{"compound": "gaseous GaF3(OMe2)", "system": "name: (dimethyl ether)trifluorogallium", "method": "binary-encounter-Bethe (BEB) theory on G0W0 levels//ωB97X-D3(BJ)", "remark": "not checked against measurements", "total cross section for ionization by electron impact at 200 eV [Å²]": 11.9, "total cross section for ionization by electron impact at 500 eV [Å²]": 7.80, "total cross section for ionization by electron impact at 1000 eV [Å²]": 4.98}
{"compound": "gaseous AlFCl2", "system": "name: dichlorofluoroaluminium", "method": "binary-encounter-Bethe (BEB) theory on G0W0 levels//ωB97X-D3(BJ)", "remark": "not checked against measurements", "total cross section for ionization by electron impact at 200 eV [Å²]": 7.61, "total cross section for ionization by electron impact at 500 eV [Å²]": 4.49, "total cross section for ionization by electron impact at 1000 eV [Å²]": 2.73}